DFT results

With r²SCAN+rVV10, we obtain for a Cl atom (in Cl3Hf; bonded to Hf; one of 3 alike) of reacted HfCl4 (split into Cl3Hf (on O) and Cl (on Si)) on CH3-terminated amorphous SiO2 (4.1 Si-CH3 nm⁻²) (coverage = 0.69/nm2) (remark: one small patch, and a learned potential made the glass; other products may be lower) a chlorine–hafnium bond length of 2.33 Å and a vertical distance above the highest heavy atom of the adsorbate-free surface of 2.1 Å.
Calculations on a Cl atom (bonded to Hf of the surface) of reacted HCl (split into Cl (on Hf) and H (on O)) on hydroxylated monoclinic HfO2(-111) surface (2.3 terminal OH/nm², 2.3 bridging OH/nm²) (coverage = 0.76/nm2) with r²SCAN+rVV10 (remark: other products may be lower) yield a distance from adsorbate Cl to the bonded surface Hf atom of 2.48 Å and a vertical distance above the highest heavy atom of the adsorbate-free surface of 0.9 Å.
Calculations on a Cl atom (in Cl3Hf; bonded to Hf, and to Ti of the surface; one of 2 alike) of the adsorbed product of the step HfCl4 → HfCl3* + Cl* on bare anatase TiO2(101) (coverage 0.86 per nm²) with r²SCAN+rVV10 (remark: the product may have lower forms) yield a chlorine–hafnium bond length of 2.61 Å, a distance from adsorbate Cl to the bonded surface Ti atom of 2.50 Å and a vertical distance above the highest heavy atom of the adsorbate-free surface of 1.7 Å.
With r²SCAN+rVV10, we obtain for a Cl atom (in Cl3Hf; bonded to Hf; one of 3 alike) of reacted HfCl4 (split into Cl3Hf (on Si) and Cl (on Si)) on bare Si(111), with adatoms and rest atoms (2×2) (coverage = 0.65/nm2) (remark: the real surface's full reconstruction is left out; other products may be lower) a chlorine–hafnium bond length of 2.37 Å and a vertical distance above the highest heavy atom of the adsorbate-free surface of 1.5 Å.
Calculations on a Cl atom (bonded to Hf, and to Ru of the surface; one of 3 alike) of intact adsorbed HfCl4 on uncovered (0001) face of ruthenium (coverage = 0.99/nm2) with r²SCAN+rVV10 yield a chlorine–hafnium bond length of 2.51 Å, a distance from adsorbate Cl to the bonded surface Ru atom of 2.46 Å and a vertical distance above the highest heavy atom of the adsorbate-free surface of 2.5 Å.
Calculations on a Cl atom (in Cl3Hf; bonded to Hf, and to 2 La of the surface) of the adsorbed product of the step HfCl4 → HfCl3* + Cl* on bare h-La2O3(0001) (coverage = 0.83/nm2) with r²SCAN+rVV10 (remark: the product may have lower forms) yield a chlorine–hafnium bond length of 2.63 Å, a smallest r(Cl–La) to a substrate atom of 3.06 Å, a longest Cl–La bond length to the surface of 3.36 Å and a vertical distance above the highest heavy atom of the adsorbate-free surface of 1.8 Å.